{"compound": "gaseous SrBr", "system": "name: strontium monobromide", "method": "ωB97M-V without VV10//ωB97X-D3(BJ)", "remark": "not checked against measurements", "mean static electronic polarizability [Å³]": 25.1}
{"compound": "gaseous WCp(CO)2(NO)", "system": "name: dicarbonyl(cyclopentadienyl)(nitrosyl)tungsten", "method": "ωB97M-V without VV10//ωB97X-D3(BJ)", "remark": "not checked against measurements", "mean static electronic polarizability [Å³]": 20.7}
{"compound": "gaseous AlBrI2", "system": "name: bromodiiodoaluminium", "method": "ωB97M-V without VV10//ωB97X-D3(BJ)", "remark": "not checked against measurements", "mean static electronic polarizability [Å³]": 17.2}
{"compound": "gaseous RuF5", "system": "name: ruthenium pentafluoride", "method": "ωB97M-V without VV10//ωB97X-D3(BJ)", "remark": "not checked against measurements", "mean static electronic polarizability [Å³]": 6.86}
{"compound": "gaseous GeMe(OH)", "system": "name: hydroxo(methyl)germanium", "method": "ωB97M-V without VV10//ωB97X-D3(BJ)", "remark": "not checked against measurements", "mean static electronic polarizability [Å³]": 7.84}
{"compound": "gaseous AlH(SiH3)", "system": "name: hydrido(silyl)aluminium", "method": "ωB97M-V without VV10//ωB97X-D3(BJ)", "remark": "not checked against measurements", "mean static electronic polarizability [Å³]": 11.4}
{"compound": "gaseous LaCl3(NCMe)", "system": "name: (acetonitrile)trichlorolanthanum", "method": "ωB97M-V without VV10//ωB97X-D3(BJ)", "remark": "not checked against measurements", "mean static electronic polarizability [Å³]": 17.6}
{"compound": "gaseous AsH(OMe)", "system": "name: hydrido(methoxo)arsenic", "method": "ωB97M-V without VV10//ωB97X-D3(BJ)", "remark": "not checked against measurements", "mean static electronic polarizability [Å³]": 7.57}
{"compound": "gaseous MoCl(CO)3", "system": "name: tricarbonylchloromolybdenum", "method": "ωB97M-V without VV10//ωB97X-D3(BJ)", "remark": "not checked against measurements", "mean static electronic polarizability [Å³]": 15.5}
{"compound": "gaseous Nb(vinyl)F4", "system": "name: tetrafluoro(vinyl)niobium", "method": "ωB97M-V without VV10//ωB97X-D3(BJ)", "remark": "not checked against measurements", "mean static electronic polarizability [Å³]": 10.1}
{"compound": "gaseous ZnCl(StBu)", "system": "name: (tert-butanethiolato)chlorozinc", "method": "ωB97M-V without VV10//ωB97X-D3(BJ)", "remark": "not checked against measurements", "mean static electronic polarizability [Å³]": 16.4}
{"compound": "gaseous Te(NHMe)2", "system": "name: bis(methylamido)tellurium", "method": "ωB97M-V without VV10//ωB97X-D3(BJ)", "remark": "not checked against measurements", "mean static electronic polarizability [Å³]": 12.6}
{"compound": "gaseous InMe(SH)", "system": "name: methyl(sulfanyl)indium", "method": "ωB97M-V without VV10//ωB97X-D3(BJ)", "remark": "not checked against measurements", "mean static electronic polarizability [Å³]": 12.6}
{"compound": "gaseous ReF6", "system": "name: rhenium hexafluoride", "method": "ωB97M-V without VV10//ωB97X-D3(BJ)", "remark": "not checked against measurements", "mean static electronic polarizability [Å³]": 7.18}
{"compound": "gaseous AlMe2(OSiH3)", "system": "name: dimethyl(siloxo)aluminium", "method": "ωB97M-V without VV10//ωB97X-D3(BJ)", "remark": "not checked against measurements", "mean static electronic polarizability [Å³]": 11.9}
{"compound": "gaseous SiH3(hfac)", "system": "name: (hexafluoroacetylacetonato)silane", "method": "ωB97M-V without VV10//ωB97X-D3(BJ)", "remark": "not checked against measurements", "mean static electronic polarizability [Å³]": 14.9}
{"compound": "gaseous CI", "system": "name: iodomethylidyne radical", "method": "ωB97M-V without VV10//ωB97X-D3(BJ)", "remark": "not checked against measurements", "mean static electronic polarizability [Å³]": 6.96}
{"compound": "gaseous SnFCl2", "system": "name: dichlorofluorotin", "method": "ωB97M-V without VV10//ωB97X-D3(BJ)", "remark": "not checked against measurements", "mean static electronic polarizability [Å³]": 10.2}
{"compound": "gaseous TiCl", "system": "name: titanium monochloride", "method": "ωB97M-V without VV10//ωB97X-D3(BJ)", "remark": "not checked against measurements", "mean static electronic polarizability [Å³]": 15.5}
{"compound": "gaseous Hf(NMe2)3(OEt)", "system": "name: tris(dimethylamido)(ethoxo)hafnium", "method": "ωB97M-V without VV10//ωB97X-D3(BJ)", "remark": "not checked against measurements", "mean static electronic polarizability [Å³]": 26.4}
{"compound": "gaseous WO(NH2)", "system": "name: amidooxotungsten", "method": "ωB97M-V without VV10//ωB97X-D3(BJ)", "remark": "not checked against measurements", "mean static electronic polarizability [Å³]": 8.68}
{"compound": "gaseous SeH(CF3)", "system": "name: hydrido(trifluoromethyl)selenium", "method": "ωB97M-V without VV10//ωB97X-D3(BJ)", "remark": "not checked against measurements", "mean static electronic polarizability [Å³]": 6.62}
{"compound": "gaseous MeCp", "system": "name: methylcyclopentadienyl radical", "method": "ωB97M-V without VV10//ωB97X-D3(BJ)", "remark": "not checked against measurements", "mean static electronic polarizability [Å³]": 10.6}
{"compound": "gaseous MoF2Cl", "system": "name: chlorodifluoromolybdenum", "method": "ωB97M-V without VV10//ωB97X-D3(BJ)", "remark": "not checked against measurements", "mean static electronic polarizability [Å³]": 7.60}
{"compound": "gaseous W(C6H6)(CO)3", "system": "name: (benzene)tricarbonyltungsten", "method": "ωB97M-V without VV10//ωB97X-D3(BJ)", "remark": "not checked against measurements", "mean static electronic polarizability [Å³]": 23.0}
{"compound": "gaseous Re(O)Me", "system": "name: methyloxorhenium", "method": "ωB97M-V without VV10//ωB97X-D3(BJ)", "remark": "not checked against measurements", "mean static electronic polarizability [Å³]": 9.64}
{"compound": "gaseous In(OiPr)", "system": "name: isopropoxoindium", "method": "ωB97M-V without VV10//ωB97X-D3(BJ)", "remark": "not checked against measurements", "mean static electronic polarizability [Å³]": 12.9}
{"compound": "gaseous Ni(NMe2)2", "system": "name: bis(dimethylamido)nickel", "method": "ωB97M-V without VV10//ωB97X-D3(BJ)", "remark": "not checked against measurements; a ground state's spin is unsure", "mean static electronic polarizability [Å³]": 17.6}
{"compound": "gaseous HfOI2", "system": "name: diiodooxohafnium", "method": "ωB97M-V without VV10//ωB97X-D3(BJ)", "remark": "not checked against measurements", "mean static electronic polarizability [Å³]": 16.5}